Calculated properties

HSE06 gives W2TlRb3S8 in P-3m1, trigonal a calculated smallest direct gap of 2.60 eV, a calculated band gap including spin-orbit coupling of 2.27 eV and a calculated direct band gap with SOC of 2.33 eV.

r2SCAN+rVV10 gives AlAg2SbTe4 in I-4, tetragonal an electron DOS effective mass of 2.0 m_e, a conduction band effective density of states N_c at room temperature of 6.9e+19 cm^-3, an energy distance from the lowest conduction band to the next of 0.00 eV, a m_h* of 0.52 m_e, a valence band DOS mass of 1.3 m_e and an effective DOS N_v (T = 300 K) of 3.6e+19 cm^-3.

r2SCAN+U+rVV10 predicts that TiInNaCl6 in P312, trigonal has a magnitude of the In quadrupole coupling constant of 3.23 MHz, a highest nuclear quadrupole resonance frequency of indium of 0.539 MHz, a Ti-site V_zz of 0.14 ×10²¹ V/m², an EFG asymmetry (Ti) of 0.00, a magnitude of the Ti quadrupole coupling constant of 0.837 MHz and a highest nuclear quadrupole resonance frequency of titanium of 0.179 MHz.

r2SCAN predicts that Sc5Ag3 in P63/mcm has a plasma energy ħω_p of 2.01 eV, an rms Fermi velocity ⟨v_F²⟩^(1/2) of 1.56 ×10⁵ m/s, a ρ·λ of 20.7 ×10⁻¹⁶ Ω m², a minimum plasma energy ħω_p of 1.91 eV, a Drude plasma energy (maximum over directions) of 2.19 eV and a ρ × λ (best axis) of 17.0 ×10⁻¹⁶ Ω m².

r2SCAN+rVV10 predicts that FeTlSe2 in C2/m, monoclinic has a valence-band separation E_v1 − E_v2 within the VBM spin channel of 0.14 eV.

r2SCAN predicts that MoBiO4Cl in C2/m, monoclinic has a magnitude of the Mo quadrupole coupling constant of 1.45 MHz, a highest nuclear quadrupole resonance frequency of molybdenum of 0.398 MHz, a Cl-site V_zz of 9.64 ×10²¹ V/m², an EFG asymmetry (Cl) of 0.69, a magnitude of the Cl quadrupole coupling constant of 19.0 MHz and a highest nuclear quadrupole resonance frequency of chlorine of 10.2 MHz.

r2SCAN+U gives LiTl2MoF6 in Fm-3m a site-projected magnetic moment of Mo of 1.76 μB and a site-projected magnetic moment of F of 0.03 μB.

r2SCAN+U predicts that Ba4LaCrTi4O15 in Cmmm has a 3d orbital population per Cr atom (occupied states) of 4.1, a centre of gravity of the occupied Cr 3d states with respect to the top of the valence band of -2.12 eV, a 3d orbital population per Ti atom (occupied states) of 1.9, a centre of gravity of the occupied Ti 3d states with respect to the top of the valence band of -3.72 eV, a 2p orbital population per O atom (occupied states) of 5.1 and a centre of gravity of the occupied O 2p states with respect to the top of the valence band of -2.74 eV.